Computed values

lone Pb ad-atom on Pt(111)
functional: r2SCAN+rVV10
remark: the program warned about an electronic state
shortest interatomic distance to Pt at the top of the lowest hopping barrier: 2.67 Å
adatom z coordinate at the saddle point of the easiest hop, with the clean surface's topmost atom at z = 0: 2.25 Å
Bader charge in the transition state (TS) of the easiest hop: 0.78 e
abs(ms) of the adatom from Hirshfeld partitioning, saddle point of the lowest-barrier hop: 0.00 μ_B